Simulation summary

boron nitride (BN) in P6̄m2, hexagonal by MACE-MPA-0 (machine-learned potential) => formation enthalpy 1.20 eV per atom; vs measured: BN (hexagonal, P63/mmc): formation enthalpy = -254.4 kJ/mol (298 K)
Sn₂SiC in P6̄m2, hexagonal by rev-vdW-DF2 => density of states within about 0.2 eV of the Fermi energy 0.429 states/eV per atom, mean Fermi speed 3.859 10⁵ m/s
L10 CuNi, ε_[100] = +1%, uniaxial by PET-MAD-S 1.6 (machine-learned potential) (remark: without LO-TO splitting) => ω_max(Γ) 290 cm^-1
sodium hydride (NaH) in Fm3̄m, cubic by PBE+D4 => mean high-frequency relative permittivity 3.119, mean long-wavelength refractive index 1.766, Δn (ne − no) 0.000; vs measured: refractive index = 1.47 (B1, at 589 nm)